* amorphous Ga-Zn oxide (Ga:Zn = 1:2), Zn atom (with a share of the trapped electrons; neighbours O at 2.00, 2.01 and 2.03 Å; nearest metal Zn at 2.53 Å; 4.54 Å from the defect) at interstitial H (charge -1; as a hydroxyl; nearest metals Zn at 2.4 Å, Ga at 2.6 Å, Zn at 2.6 Å, Ga at 2.6 Å and Zn at 3.0 Å): r²SCAN (remark: not checked against measurements; a learned potential made the glass; metals trap two of the electrons, and in HSE06 such forms are almost never as stable as charge +1; without the cell's charged background, about 0.2 eV higher per unit of positive charge; with the core hole its sign may differ) initial-state Zn 1s binding-energy shift (relative to its element's mean in the defect-free film) 0.23 eV, initial-state Zn 1s binding-energy shift (relative to the same atom without the defect) 0.20 eV
* amorphous indium-zinc oxide (1:1 In:Zn), Zn atom (bonded to 4 O; 3.82 Å from the defect) at an O vacancy with one H 2.3 Å away (charge -1; as H on metal; the missing O was bonded to 1 In and 3 Zn; the metals nearest to the vacant site are In at 1.9 Å, Zn at 2.0 Å, Zn at 2.2 Å, Zn at 2.2 Å and In at 3.0 Å): r²SCAN (remark: not checked against measurements; a learned potential made the glass; it may ionize in a larger cell; metals trap two of the electrons, and in HSE06 such forms are almost never as stable as charge +1; without the cell's charged background, about 0.2 eV higher per unit of positive charge; with the core hole its sign may differ) initial-state Zn 1s binding-energy shift (relative to its element's mean in the defect-free film) -0.42 eV, initial-state Zn 1s binding-energy shift (relative to the same atom without the defect) 0.00 eV
* amorphous InGaZnO_x (In/Ga/Zn molar ratio 2/3/1), Zn atom (bonded to 5 O; 3.39 Å from the defect) at an O vacancy (charge 0; the missing O was bonded to 3 In; nearest metals In at 1.8 Å, In at 2.0 Å, In at 2.5 Å, Zn at 3.4 Å and Ga at 3.5 Å): r²SCAN (remark: not checked against measurements; a learned potential made the glass; with the core hole its sign may differ) initial-state Zn 1s binding-energy shift (relative to its element's mean in the defect-free film) -0.44 eV, initial-state Zn 1s binding-energy shift (relative to the same atom without the defect) 0.17 eV
* amorphous In-Ga-Zn oxide (In:Ga:Zn = 2:1:2), Zn atom (bonded to 4 O; 3.75 Å from the defect) at an O vacancy holding one H (charge -1; as H on metal; the missing O was bonded to 3 In and 1 Zn; nearest metals In at 1.8 Å, In at 2.2 Å, Zn at 2.2 Å, In at 2.3 Å and Zn at 3.7 Å): r²SCAN (remark: not checked against measurements; a learned potential made the glass; it may ionize in a larger cell; metals trap two of the electrons, and in HSE06 such forms are almost never as stable as charge +1; without the cell's charged background, about 0.2 eV higher per unit of positive charge; with the core hole its sign may differ) initial-state Zn 1s binding-energy shift (relative to its element's mean in the defect-free film) -0.01 eV, initial-state Zn 1s binding-energy shift (relative to the same atom without the defect) -0.05 eV
* amorphous InGaZnO_x (In/Ga/Zn molar ratio 1/1/4), Zn atom (bonded to 4 O; 2.04 Å from the defect) at an O vacancy (charge +2; the missing O was bonded to 4 Zn; nearest metals Zn at 1.9 Å, Zn at 2.0 Å, Zn at 2.2 Å, Zn at 2.5 Å and Zn at 3.4 Å): r²SCAN (remark: not checked against measurements; a learned potential made the glass; includes a lasting rearrangement of the glass; without the cell's charged background, about 0.2 eV higher per unit of positive charge; with the core hole its sign may differ) initial-state Zn 1s binding-energy shift (relative to its element's mean in the defect-free film) 0.67 eV, initial-state Zn 1s binding-energy shift (relative to the same atom without the defect) 0.57 eV
* amorphous indium-zinc oxide (1:5 In:Zn), Zn atom (bonded to 4 O; 3.66 Å from the defect) at an O vacancy (charge 0; the missing O was bonded to 1 In and 3 Zn; nearest metals Zn at 1.6 Å, Zn at 2.1 Å, Zn at 2.3 Å, In at 2.6 Å and Zn at 3.3 Å): r²SCAN (remark: not checked against measurements; a learned potential made the glass; with the core hole its sign may differ) initial-state Zn 1s binding-energy shift (relative to its element's mean in the defect-free film) -0.27 eV, initial-state Zn 1s binding-energy shift (relative to the same atom without the defect) -0.01 eV
* amorphous gallium-zinc oxide (2:1 Ga:Zn), Zn atom (bonded to 4 O; to 3 O without the defect; 3.80 Å from the defect) at interstitial H (charge -1; as a hydroxyl; nearest metals Ga at 2.4 Å, Ga at 2.4 Å, Ga at 2.7 Å, Zn at 2.8 Å and Ga at 3.1 Å): r²SCAN (remark: not checked against measurements; a learned potential made the glass; metals trap two of the electrons; includes a lasting rearrangement of the glass; without the cell's charged background, about 0.2 eV higher per unit of positive charge; with the core hole its sign may differ) initial-state Zn 1s binding-energy shift (relative to its element's mean in the defect-free film) 0.22 eV, initial-state Zn 1s binding-energy shift (relative to the same atom without the defect) -0.12 eV
* amorphous In-Ga-Zn oxide (In:Ga:Zn = 1:3:6), Zn atom (bonded to 4 O; 2.53 Å from the defect) at an O vacancy holding two H (charge +2; as one H on metal and a hydroxyl; the missing O was bonded to 1 Ga and 3 Zn; nearest metals Ga at 1.6 Å, Zn at 2.1 Å, Zn at 2.1 Å, Zn at 2.6 Å and In at 3.4 Å): r²SCAN (remark: not checked against measurements; a learned potential made the glass; without the cell's charged background, about 0.2 eV higher per unit of positive charge; with the core hole its sign may differ) initial-state Zn 1s binding-energy shift (relative to its element's mean in the defect-free film) 0.30 eV, initial-state Zn 1s binding-energy shift (relative to the same atom without the defect) 0.53 eV
* amorphous gallium-zinc oxide (1:5 Ga:Zn), Zn atom (bonded to 3 O; to 4 O without the defect; 2.60 Å from the defect) at an O vacancy (charge 0; the missing O was bonded to 5 Zn; nearest metals Zn at 1.9 Å, Zn at 2.0 Å, Zn at 2.1 Å, Zn at 2.4 Å and Zn at 2.6 Å): r²SCAN (remark: not checked against measurements; a learned potential made the glass; with the core hole its sign may differ) initial-state Zn 1s binding-energy shift (relative to its element's mean in the defect-free film) 0.90 eV, initial-state Zn 1s binding-energy shift (relative to the same atom without the defect) 0.38 eV
* amorphous indium-zinc oxide (1:3 In:Zn), Zn atom (bonded to 4 O; to 5 O without the defect; 2.47 Å from the defect) at an O vacancy (charge +2; the missing O was bonded to 2 In and 2 Zn; nearest metals In at 2.4 Å, In at 2.5 Å, Zn at 2.5 Å, Zn at 2.9 Å and Zn at 2.9 Å): r²SCAN (remark: not checked against measurements; a learned potential made the glass; without the cell's charged background, about 0.2 eV higher per unit of positive charge; with the core hole its sign may differ) initial-state Zn 1s binding-energy shift (relative to its element's mean in the defect-free film) 0.21 eV, initial-state Zn 1s binding-energy shift (relative to the same atom without the defect) 0.22 eV
* amorphous InGaZnO_x (In/Ga/Zn molar ratio 5/1/6), Zn atom (bonded to 4 O; 3.71 Å from the defect) at two interstitial H from a split H2 (charge 0; as one H on metal and a hydroxyl; the metals nearest to either H are Zn at 1.7 Å, Zn at 1.8 Å, In at 2.7 Å, Zn at 2.7 Å and Zn at 2.7 Å): r²SCAN (remark: not checked against measurements; a learned potential made the glass; with the core hole its sign may differ) initial-state Zn 1s binding-energy shift (relative to its element's mean in the defect-free film) 0.54 eV, initial-state Zn 1s binding-energy shift (relative to the same atom without the defect) -0.07 eV
* amorphous InGaZnO4 (cooled at 3 K/ps), Zn atom (bonded to 4 O; 3.44 Å from the defect) at an O vacancy with one H 2.2 Å away (charge -1; as H on metal; the missing O was bonded to 2 Ga and 1 Zn; the metals nearest to the vacant site are Ga at 1.6 Å, Ga at 1.6 Å, Zn at 2.1 Å, Ga at 3.2 Å and Zn at 3.4 Å): r²SCAN (remark: not checked against measurements; a learned potential made the glass; metals trap two of the electrons, and in HSE06 such forms are almost never as stable as charge +1; without the cell's charged background, about 0.2 eV higher per unit of positive charge; with the core hole its sign may differ) initial-state Zn 1s binding-energy shift (relative to its element's mean in the defect-free film) 0.11 eV, initial-state Zn 1s binding-energy shift (relative to the same atom without the defect) -0.02 eV
* amorphous In-Ga-Zn oxide (In:Ga:Zn = 3:1:1), Zn atom (neighbours O at 1.96, 2.01 and 2.03 Å; H at 1.68 Å; nearest metal In at 3.09 Å; 1.68 Å from the defect) at an O vacancy holding one H (charge -1; as H on metal; the missing O was bonded to 2 In and 2 Zn; nearest metals Zn at 1.9 Å, In at 2.2 Å, In at 2.3 Å, Zn at 2.3 Å and Zn at 3.0 Å): r²SCAN (remark: not checked against measurements; a learned potential made the glass; it may ionize in a larger cell; metals trap two of the electrons, and in HSE06 such forms are almost never as stable as charge +1; without the cell's charged background, about 0.2 eV higher per unit of positive charge; with the core hole its sign may differ) initial-state Zn 1s binding-energy shift (relative to its element's mean in the defect-free film) 0.29 eV, initial-state Zn 1s binding-energy shift (relative to the same atom without the defect) 0.44 eV
* amorphous In-Ga-Zn oxide (In:Ga:Zn = 3:2:1), Zn atom (bonded to 4 O; 3.75 Å from the defect) at an O vacancy (charge +2; the missing O was bonded to 1 In, 1 Ga and 1 Zn; nearest metals Ga at 2.1 Å, Zn at 2.1 Å, In at 2.2 Å, Ga at 3.1 Å and Ga at 3.3 Å): r²SCAN (remark: not checked against measurements; a learned potential made the glass; without the cell's charged background, about 0.2 eV higher per unit of positive charge; with the core hole its sign may differ) initial-state Zn 1s binding-energy shift (relative to its element's mean in the defect-free film) 0.19 eV, initial-state Zn 1s binding-energy shift (relative to the same atom without the defect) -0.03 eV
* amorphous InGaZnO_x (In/Ga/Zn molar ratio 1/4/1), Zn atom (bonded to 4 O; 3.48 Å from the defect) at interstitial H (charge -1; as a hydroxyl; nearest metals Ga at 2.4 Å, In at 2.7 Å, Ga at 3.0 Å, Ga at 3.3 Å and Ga at 3.4 Å): r²SCAN (remark: not checked against measurements; a learned potential made the glass; metals trap two of the electrons, and in HSE06 such forms are almost never as stable as charge +1; includes a lasting rearrangement of the glass; without the cell's charged background, about 0.2 eV higher per unit of positive charge; with the core hole its sign may differ) initial-state Zn 1s binding-energy shift (relative to its element's mean in the defect-free film) 0.33 eV, initial-state Zn 1s binding-energy shift (relative to the same atom without the defect) 0.84 eV
* amorphous gallium-zinc oxide (5:1 Ga:Zn), Zn atom (bonded to 4 O; to 5 O without the defect; 3.94 Å from the defect) at an O vacancy with one H 2.2 Å away (charge -1; as H on metal; the missing O was bonded to 2 Ga and 1 Zn; the metals nearest to the vacant site are Ga at 1.4 Å, Ga at 1.6 Å, Zn at 2.4 Å, Ga at 2.7 Å and Zn at 3.1 Å): r²SCAN (remark: not checked against measurements; a learned potential made the glass; metals trap two of the electrons; without the cell's charged background, about 0.2 eV higher per unit of positive charge; with the core hole its sign may differ) initial-state Zn 1s binding-energy shift (relative to its element's mean in the defect-free film) -0.16 eV, initial-state Zn 1s binding-energy shift (relative to the same atom without the defect) -0.07 eV